KZn₂BO₃Cl₂ (R32) (ε_biax = +0.8% in the (0001) plane) was studied in r2SCAN, where its calculated smallest direct gap equals 4.760 eV.

Within PBEsol, Au₃Ag₄In₅ (Cm) (ε_biax = -1.5% in the (010) plane) (remark: doubtful) is found to have an energy difference ΔE with respect to the unstrained lattice of 3.647 meV/atom.